rev-vdW-DF2 run on *AlH2Cl → *AlH2 + *Cl on RuAl(100) (Al-terminated) (remark: this method missed its lab check) finished: transition-state energy relative to the adsorbed reactant = 0.50 eV, apparent activation energy relative to the gas-phase reactant = -1.94 eV
rev-vdW-DF2 run on the reaction SiH2* → SiH* + H* on Co/Si-terminated CoSi(100) precovered with 12.8 Si per nm², 1.17 nm² cell (remark: this method missed its lab check on clean surfaces' barriers; the surface itself rearranges) finished: transition-state energy relative to the adsorbed reactant = 0.87 eV, transition-state destabilization relative to the clean surface, both energies referenced to the gas (positive = less stable) = 1.30 eV
r2SCAN+rVV10//rev-vdW-DF2 run on the reaction CHCHCHCHCH* → CHCHCHCCH* + H* on Si-terminated NbSi2(10-12) (remark: the same calculation in rev-vdW-DF2 missed its lab check) finished: transition-state energy relative to the adsorbed reactant = 0.74 eV
r2SCAN+rVV10//rev-vdW-DF2 run on *CH2CHCHC → *CHCHCHC + *H on CoSi2(111) (Si-terminated) (remark: the same calculation in rev-vdW-DF2 missed its lab check) finished: transition-state energy relative to the adsorbed reactant = 0.44 eV